DFT results

At the r2SCAN on r2SCAN+rVV10 geometries level, a surface Al atom (bonded to 3 O, and to N of the adsorbate; 0.3 Å above the adsorbate-free surface's top heavy atom; one of 2 alike) beside reacted ZrCp(NMe2)3 (split into C6H18N3Zr (on Al and O) and C5H5 (on Al)) on bare α-Al2O3(0001) (coverage 0.73 per nm²) (remark: other products may be lower) shows a Bader effective charge of aluminum in the ground state of 2.46 e, a final-state Bader charge of Al, including the core-hole charge of 2.91 e and a spread of initial-state Al 2p3/2 binding-energy shifts over like sites (maximum minus minimum) of 0.07 eV.